Simulation summary

r2SCAN gives a (110) slab of ordered Hf₀.₅Ti₀.₅N (P4/mmm) (6.5 Å thick film) (remark: doubtful: it includes the strain energy of another functional's geometry) a surface formation energy of 1.51 J m⁻².
PBE predicts that a (100) slab of Cd₃SSe₂ (I-4m2) (8.6 Å thick film) has a surface formation energy of 0.29 J m⁻².
PBE predicts that a (11-20) slab of InPbTe₂ (R-3m) (6.8 Å thick film) has a surface formation energy of 0.27 J m⁻².
PBE predicts that the (0001) surface of rhombohedral Sb (R-3m) (7.3 Å film) (remark: doubtful: it includes the strain energy of another functional's geometry) has a surface formation energy of 0.17 J m⁻².
PET-MAD-S 1.6 (machine-learned potential) predicts that a (100) slab of NbMo₂ (Fmmm) (7.9 Å thick film) has a surface formation energy of 3.12 J m⁻².
PBEsol predicts that the (11-20) surface of WC-type NbN (P-6m2) (4.4 Å film) (remark: doubtful: it includes the strain energy of another functional's geometry) has a surface formation energy of 3.22 J m⁻².
r2SCAN gives a (10-10) slab of Mg₅Au (R32) (9.3 Å thick film) (remark: doubtful: it includes the strain energy of another functional's geometry) a surface formation energy of 0.73 J m⁻².
PBEsol predicts that the (11-20) surface of ZrWC2 (P-6m2) (7.6 Å film) has a surface formation energy of 2.73 J m⁻².
LDA gives a (11-20) slab of ordered Ga₀.₈Al₀.₂P (R3m) (3.8 Å thick film) (remark: doubtful: it includes the strain energy of another functional's geometry) a surface formation energy of 0.86 J m⁻².
r2SCAN gives a (11-20) slab of NiFe (R-3m) (6.3 Å thick film) (remark: doubtful: it includes the strain energy of another functional's geometry) a surface formation energy of 2.26 J m⁻².
PBEsol predicts that a (100) slab of CoPtNi₂Si₄ (P2₁/m) (7.7 Å thick film) has a surface formation energy of 1.90 J m⁻².
PBEsol gives a (11-20) slab of MgS₂ (R-3m) (3.9 Å thick film) a surface formation energy of 0.53 J m⁻².
revPBE+D3(BJ) predicts that the (100) surface of Hg2ZnTe3 (Imm2) (9.1 Å film) (remark: doubtful: it includes the strain energy of another functional's geometry) has a surface formation energy of 0.38 J m⁻².
r2SCAN gives a (111) slab of Nb (13.2 Å thick film) (remark: doubtful: it includes the strain energy of another functional's geometry) a surface formation energy of 2.53 J m⁻². Experiment gives Nb (Im-3m) a mean surface energy of 2.1 J/m² (high temperature, printed temperature unit doubtful).
LDA gives a (101) slab of rutile TiO₂ (P4₂/mnm) (7.4 Å thick film) (remark: doubtful: it includes the strain energy of another functional's geometry) a surface formation energy of 1.50 J m⁻². In experiments on TiO2 (rutile, P42/mnm), the mean surface energy is 2.2 J/m² (surface enthalpy).
PBE predicts that the (100) surface of TaNbCN (Imm2) (6.0 Å film) has a surface formation energy of 2.69 J m⁻².
BLYP gives a (10-10) slab of RuNi₂Si₆ (P-3m1) (10.0 Å thick film) (remark: doubtful: it includes the strain energy of another functional's geometry) a surface formation energy of 0.75 J m⁻².
PBEsol predicts that a (100) slab of HfIrSi₂ (Pmn2₁) (8.1 Å thick film) (remark: doubtful: it includes the strain energy of another functional's geometry) has a surface formation energy of 1.71 J m⁻².
LDA gives a (001) slab of Ag (10.1 Å thick film) (remark: doubtful: it includes the strain energy of another functional's geometry) a surface formation energy of 1.27 J m⁻². Measurements on Ag (Fm-3m) find a mean surface energy of 1.14 J/m² (crystal-vapor).
LDA predicts that a (10-10) slab of MnPdTe₂ (P-3m1) (3.6 Å thick film) (remark: doubtful: it includes the strain energy of another functional's geometry) has a surface formation energy of 0.70 J m⁻².
MACE-MPA-0 (machine-learned potential) predicts that the (110) surface of MoGeSi (I4mm) (4.6 Å film) has a surface formation energy of 1.55 J m⁻².
PBE predicts that a (11-20) slab of ordered ZrCoP₀.₅Sb₀.₅ (R3m) (8.3 Å thick film) has a surface formation energy of 1.75 J m⁻².
r2SCAN predicts that a (11-20) slab of ordered InP₀.₆Sb₀.₄ (R3m) (8.7 Å thick film) has a surface formation energy of 0.48 J m⁻².
PBEsol predicts that the (111) surface of antifluorite Mg2Sn (Fm-3m) (3.9 Å film) has a surface formation energy of 0.57 J m⁻².